Computed values

ilmenite-type ZnSiO3 (R-3), -1% biaxial strain in the (10-10) plane / HSE06 / electron effective mass: 0.37 m_e
GaAl2N3 (Imm2) / optB88-vdW (remark: doubtful) / electron effective mass: 0.38 m_e
AgSc3As2Te2 (P-4m2) / PBEsol / electron effective mass: 0.88 m_e
SrPdSb2O6 (R3) / rSCAN / electron effective mass: 1.14 m_e
tetragonal calcium titanium trioxide (I4/mcm) / r2SCAN (remark: doubtful) / electron effective mass: 0.88 m_e
carbon dioxide (CO2) (Pnma) / mBJ (remark: doubtful) / electron effective mass: 4.21 m_e
Sr2CdO3 (I4/mmm) / LDA / electron effective mass: 0.30 m_e
MgZnO2 (P3m1), ε = +3% along [11-20], all other strain components zero / r2SCAN / electron effective mass: 0.27 m_e